DFT results

tetragonal ScHfN2 (space group No. 141) was studied in Ziman's formula (on r2SCAN's electron-phonon coupling, with PBEsol's spin-orbit correction), where its d ln ρ_e-ph/dT at room temperature (r2SCAN, SOC-corrected where applicable) equals 0.476 % per K.

tetragonal MgSnP2 (space group No. 115) was studied in r2SCAN+rVV10, where its net magnetization equals 0.0 μ_B/atom.

In the lab, Hg2Ta2O7 (Fd-3m) shows a band gap of 1.8 eV. cubic Hg2Ta2O7 (space group No. 227) was studied in DFT-HSE06, where its calculated band gap equals 2.1 eV.

In2P12N21 (space group C2/m) was studied in DFT-r2SCAN, where its shear elastic modulus equals 46 GPa and its Young's modulus (Y) equals 116 GPa.